Simulation summary

Formula  Symmetry  Theory  Result
K₂AgAs  #63  r2SCAN+rVV10  mean on-site force constant Φii of K 28 N/m; mean on-site force constant Φii of Ag 76 N/m; mean on-site force constant Φii of As 89 N/m
Cu₂Al₂Te₃S  #5  r2SCAN+rVV10  mean on-site force constant Φii of Cu 65 N/m; mean on-site force constant Φii of Al 149 N/m; mean on-site force constant Φii of Te 139 N/m; mean on-site force constant Φii of S 152 N/m
Gd₃CuSiS₇  #173  r²SCAN  mean on-site force constant Φii of Gd 114 N/m; mean on-site force constant Φii of Cu 111 N/m; mean on-site force constant Φii of Si 310 N/m; mean on-site force constant Φii of S 140 N/m
BaNiGe  #62  r²SCAN  mean on-site force constant Φii of Ba 47 N/m; mean on-site force constant Φii of Ni 133 N/m; mean on-site force constant Φii of Ge 123 N/m
Mn  #217  r²SCAN  mean on-site force constant Φii of Mn 109 N/m
Ba₂YAlO₅  #14  r²SCAN  mean on-site force constant Φii of Ba 100 N/m; mean on-site force constant Φii of Y 251 N/m; mean on-site force constant Φii of Al 444 N/m; mean on-site force constant Φii of O 173 N/m
CoNi₄  #166  r²SCAN  mean on-site force constant Φii of Co 150 N/m; mean on-site force constant Φii of Ni 160 N/m
ZnFe₂F₆  #136  r2SCAN+U  mean on-site force constant Φii of Zn 172 N/m; mean on-site force constant Φii of Fe 191 N/m; mean on-site force constant Φii of F 107 N/m
Rb₂CuBr₂Cl₂  #64  r2SCAN+rVV10  mean on-site force constant Φii of Rb 30 N/m; mean on-site force constant Φii of Cu 103 N/m; mean on-site force constant Φii of Br 43 N/m; mean on-site force constant Φii of Cl 67 N/m
Ca₃Lu₄O₉  #146  r²SCAN  mean on-site force constant Φii of Ca 126 N/m; mean on-site force constant Φii of Lu 278 N/m; mean on-site force constant Φii of O 160 N/m
BiAuO3  Pbcm  r²SCAN  mean on-site force constant Φii of Bi 141 N/m; mean on-site force constant Φii of Au 470 N/m; mean on-site force constant Φii of O 180 N/m
Sr₂TbCu₂GaO₇  #46  r²SCAN  mean on-site force constant Φii of Sr 112 N/m; mean on-site force constant Φii of Tb 180 N/m; mean on-site force constant Φii of Cu 240 N/m; mean on-site force constant Φii of Ga 355 N/m; mean on-site force constant Φii of O 169 N/m
NaBa₃PaO₆  #167  r²SCAN  mean on-site force constant Φii of Na 48 N/m; mean on-site force constant Φii of Ba 99 N/m; mean on-site force constant Φii of Pa 483 N/m; mean on-site force constant Φii of O 107 N/m
stannite-type Cu₂MgSnS₄  -  r²SCAN  mean on-site force constant Φii of Cu 56 N/m; mean on-site force constant Φii of Mg 107 N/m; mean on-site force constant Φii of Sn 212 N/m; mean on-site force constant Φii of S 140 N/m
Mn(NO3)2  Pa-3  r2SCAN+U  mean on-site force constant Φii of Mn 111 N/m; mean on-site force constant Φii of N 956 N/m; mean on-site force constant Φii of O 392 N/m
C₈H₄MnO₄  #13  r2SCAN+rVV10  mean on-site force constant Φii of Mn 149 N/m; mean on-site force constant Φii of H 230 N/m; mean on-site force constant Φii of C 792 N/m; mean on-site force constant Φii of O 405 N/m